{"formula": "purple gold", "sg": "Fm-3m", "case": "Y impurity, rich limits set by the pure elements or spontaneous vacancies, ignoring other compounds", "xc": "PBEsol on r2SCAN geometries", "remark": "the same calculation in r2SCAN missed its lab check; may not be converged with the cell's size; this route is in doubt", "equilibrium activation energy of diffusion by Al vacancies, from its most stable site (Au-rich) [eV]": 1.65, "equilibrium activation energy of diffusion by Al vacancies, from its most stable site (Al-rich) [eV]": 2.32}
{"formula": "TiAl3", "sg": "I4/mmm", "case": "dissolved Re, rich limits set by the pure elements or spontaneous vacancies, ignoring other compounds", "xc": "optB86b-vdW on r2SCAN geometries", "remark": "the same calculation in r2SCAN missed its lab check; this route is in doubt", "equilibrium activation energy of diffusion by Al vacancies, from its most stable site (Ti-rich) [eV]": 2.63, "equilibrium activation energy of diffusion by Al vacancies, from its most stable site (Al-rich) [eV]": 5.17}
{"formula": "nickel monoaluminide", "sg": "Pm-3m", "case": "Re impurity, rich limits set by the pure elements or spontaneous vacancies, ignoring other compounds", "xc": "RPBE on r2SCAN geometries", "remark": "the same calculation in r2SCAN missed its lab check; this route is in doubt", "equilibrium activation energy of diffusion by Al vacancies, from its most stable site (Ni-rich) [eV]": 2.42, "equilibrium activation energy of diffusion by Al vacancies, from its most stable site (Al-rich) [eV]": 5.48}